Computed values

With DD-PBE0 on HSE06 geometries, we obtain for Zr at the Hf position in ferroelectric orthorhombic HfO2 (charge -1, spin 1/2, about C1 symmetry, nucleus: Hf with 7 O at 2.06 to 2.22 Å, 3.51 Å from the atom with the most spin) (remark: the electron may be partly the host's own) a spin density integrated over the atom's Voronoi cell of 0.015 electrons.
Calculations on Cl at the C position next to vanadium at the Si position in 4H-SiC (4H polytype, charge -1, spin 3/2, on the hexagonal site of C and the hexagonal site of Si, about Cs symmetry, nucleus: Si with 4 C at 1.85 to 1.90 Å, 2.78 Å from the atom with the most spin, mean of 2 alike) with HSE06 yield a spin density integrated over the atom's Voronoi cell of 0.065 electrons, a spin-up minus spin-down s occupation in the atom's PAW sphere of 0.003 electrons, a p-orbital spin population in the atom's PAW sphere of 0.007 electrons and a N_d↑ − N_d↓ in the atom's PAW sphere of 0.013 electrons.